First-principles data

Compound  Space group  Theory  Remark  E_f [eV per atom]
trigonal Ti₂CoPt₂Si₄  P3̄m1  r2SCAN  -  -0.67
cubic La₆C₂InSb  Fm3̄m  r2SCAN  -  -0.64
tetragonal Ni₂CoAl₃  P4/mmm  SCAN+rVV10  -  -0.74
Sn3Cd3Se5Te  P4mm  PET-OMAD-S (machine-learned potential)  -  -0.41
orthorhombic Cu₂HgSiSe₄  Pmn2₁  r2SCAN  -  -0.35
triclinic C₈H₅ClN₂O₆  P1̄  HSE06+D3(BJ)  doubtful: it includes the strain energy of another functional's geometry  -0.22
SnGe3O6  R3  optPBE-vdW  -  -1.56
rhombohedral Cd₅Mg₂Te₇  R3m  MACE-MPA-0 (machine-learned potential)  -  -0.61
tetragonal Ti₂CrIr₂NiAl₂  P4̄m2  r2SCAN  doubtful  -0.81
orthorhombic Ru₅Al₆  Immm  optB88-vdW  doubtful: it includes the strain energy of another functional's geometry  -0.57
trigonal Ru₂SiGe  P3̄m1  r2SCAN  -  -0.42
monoclinic Rh₄CoNiAl₆  C2/m  r2SCAN  -  -0.95